When behierite (BO4Ta) is calculated with GW (G0W0 from r2SCAN), the computed bandgap is 5.62 eV.